Calculated properties

1. H interstitial in low-density amorphous InGaZnO4 (4.75 g/cm³), E_F at CBM, ½H2 as reference state, 168-atom structure no. 7: DD-PBE0 (remark: a learned potential made the glass; not checked against measurements; includes a lasting rearrangement of the glass) defect formation energy at the lowest-energy site (q = -1, OH beside two trapped electrons) -1.32 eV